orthorhombic PdCo2PtGe2 in Amm2, orthorhombic / MACE-MPA-0 (machine-learned potential) / E_f -0.15 eV per atom
In5BP2As4 in P4mm / MACE-MPA-0 (machine-learned potential) / E_f 0.17 eV per atom
triclinic C16H12N8Te2 in P-1, triclinic / r2SCAN+D3(BJ) / E_f 0.13 eV per atom
FeCu2Au in R-3m / LDA / E_f 0.19 eV per atom
cubic TiPt2Al in Fm-3m, cubic / RPA@PBEsol (remark: doubtful: it includes the strain energy of another functional's geometry) / E_f -0.94 eV per atom
tetragonal TaZn in P4/nmm, tetragonal / WC (remark: doubtful: it includes the strain energy of another functional's geometry) / E_f 0.18 eV per atom
monoclinic TaWTi2C4 in C2/m, monoclinic / r2SCAN / E_f -0.75 eV per atom
BaCaMg4Sb4 in Cmme / PET-MAD-S 1.6 (machine-learned potential) / E_f -0.83 eV per atom
Mg7Tl in P-6m2 / vdW-DF2 / E_f 0.02 eV per atom
rhombohedral Ga4AlN2As3 in R3m, rhombohedral / r2SCAN+D3(BJ) (remark: doubtful: it includes the strain energy of another functional's geometry) / E_f -0.31 eV per atom
trigonal CsTlZn2P2 in P-3m1, trigonal / PET-OMat-S (machine-learned potential) / E_f -0.26 eV per atom
monoclinic Cs2YBiS4 in P2/m, monoclinic / vdW-DF3-opt2 / E_f -1.50 eV per atom
tetragonal Y4TiSb5 in I4/m, tetragonal / mBEEF (remark: doubtful: it includes the strain energy of another functional's geometry) / E_f -1.04 eV per atom
orthorhombic TiNiGeSi in Pmn2_1, orthorhombic / LDA (remark: doubtful: it includes the strain energy of another functional's geometry) / E_f -0.48 eV per atom
rhombohedral Pb3SnMgTe5 in R3m, rhombohedral / r2SCAN (remark: doubtful: it includes the strain energy of another functional's geometry) / E_f -0.53 eV per atom
trigonal Nb2Ti3Mo4 in P-3m1, trigonal / r2SCAN / E_f -0.10 eV per atom
cubic La6Al2O in Fm-3m, cubic / LDA (remark: doubtful: it includes the strain energy of another functional's geometry) / E_f -0.76 eV per atom
hexagonal Pd6HfGe4 in P-6m2, hexagonal / r2SCAN / E_f -0.52 eV per atom
rhombohedral Ti3Te4 in R-3m, rhombohedral / r2SCAN+rVV10 / E_f -0.54 eV per atom
orthorhombic TiTaMoCo in Imm2, orthorhombic / PBEsol / E_f -0.09 eV per atom
orthorhombic CaLaCuS3 in Cmcm, orthorhombic / PBEsol / E_f -1.70 eV per atom
hexagonal ordered ScP0.5As0.5 in P6_3/mmc, hexagonal / TM / E_f -1.45 eV per atom
tetragonal DyRu2Si2 in I4/mmm, tetragonal / PBEsol / E_f -0.91 eV per atom
tetragonal Cd4MnSe4Te in I-4, tetragonal / HSE06 / E_f -0.78 eV per atom